We ran transition-state theory on rev-vdW-DF2//r²SCAN+rVV10 on the reaction Si(nPr)Cl3 → SiC3H7Cl2* + Cl* (Si(nPr)Cl3 = trichloro(propyl)silane) on bare TiN(100) (1.16 nm² cell, gas at 10 Pa) (remark: this method missed its lab check on sticking probabilities; its electronic state is in doubt) and found that its log10 of the net turnover frequency in s⁻¹ at 150 °C, neglecting competing reactions is -0.6, its log10 of the net turnover frequency in s⁻¹ at 250 °C, neglecting competing reactions is 2.0, its log10 of the net turnover frequency in s⁻¹ at 350 °C, neglecting competing reactions is 1.9 and its log10 of the net turnover frequency in s⁻¹ at 450 °C, neglecting competing reactions is 1.2.
We ran transition-state theory on rev-vdW-DF2//r²SCAN+rVV10 on the reaction C8H11O2Si* + H2O → C8H12O3Si + H* at a full inhibitor layer of trimethoxy(phenyl)silane (bound by SiPh(OMe)3 + H* → SiC8H11O2* + CH4O; 2.5 per nm²) on amorphous HfO2 with 6.7 OH/nm² (1.19 nm² supercell, gas pressure 10 Pa) (remark: r2SCAN+rVV10 missed its lab check on layers' densities and losses; a higher saddle may lie on the way; one patch of a glass that a learned potential made; the loss may only thin the layer; with estimated vibrations) and found that its log10 of the net turnover frequency in s⁻¹ at 150 °C, neglecting competing reactions is -7.4, its log10 of the net turnover frequency in s⁻¹ at 250 °C, neglecting competing reactions is -5.4, its log10 of the net turnover frequency in s⁻¹ at 350 °C, neglecting competing reactions is -4.0 and its log10 of the net turnover frequency in s⁻¹ at 450 °C, neglecting competing reactions is -2.9.
We ran transition-state theory on optB88-vdW//r²SCAN+rVV10 on the reaction Cl* + MoOCl4 → MoOCl5* (bound by one of its O in the place of that Cl) on α-cristobalite SiO2(101) with 4.9 Cl per nm² (1.63 nm² cell, gas at 10 Pa) (remark: r2SCAN+rVV10 missed its lab check on sticking probabilities; the product can fall back, so it assumes a further step that takes 1 s; with estimated vibrations) and found that its log10 of the net turnover frequency in s⁻¹ at 150 °C, neglecting competing reactions is -11.3, its log10 of the net turnover frequency in s⁻¹ at 250 °C, neglecting competing reactions is -10.8, its log10 of the net turnover frequency in s⁻¹ at 350 °C, neglecting competing reactions is -11.3 and its log10 of the net turnover frequency in s⁻¹ at 450 °C, neglecting competing reactions is -11.6.
We ran transition-state theory on rev-vdW-DF2//r²SCAN+rVV10 on the reaction [C4H9S]* + Hf(NEtMe)4 → NEtMe* + [C4H9S]Hf(NEtMe)3 (Hf(NEtMe)4 = tetrakis(ethylmethylamido)hafnium) at a full inhibitor layer of butanethiol (bound by BuSH → C4H9S* + ½ H2; 6.1 per nm²) on bare W(110) (1.48 nm² cell, gas at 10 Pa) (remark: not checked against measurements; an inhibitor lifts off the surface, over an unknown barrier; from a constrained structure, not a true saddle; the final products' energy is unknown; with estimated vibrations) and found that its log10 of the net turnover frequency in s⁻¹ at 150 °C, neglecting competing reactions is -116.4, its log10 of the net turnover frequency in s⁻¹ at 250 °C, neglecting competing reactions is -95.6 and its log10 of the net turnover frequency in s⁻¹ at 350 °C, neglecting competing reactions is -81.4.